First-principles data

V10Mn (C2/m); HSE06; density of states within about 0.4 eV of the Fermi level 1.082 states/eV per atom